Simulation summary

With optB86b-vdW on r2SCAN geometries, we obtain for cobalt diffusion via vacancies in TaN (tantalum(III) nitride) (space group No. 187) (on the N sublattice, in a pair with one N vacancy) (remark: not checked against measurements) a binding energy of the solute–vacancy pair (positive values mean binding) of 1.41 eV.
Calculations on isolated Ru atom on substrate-free 1T-PtSe2 single layer with a cross-layer Se vacancy pair on nearest-neighbour top and bottom sites (relaxed adsorbed position, 46 atoms per periodic cell of the sheet) with HSE06+rVV10 on r2SCAN+rVV10 geometries yield an absolute HOMO level on the vacuum scale, atom side of -5.67 eV and a lowest unoccupied level relative to vacuum on the atom side of -4.54 eV.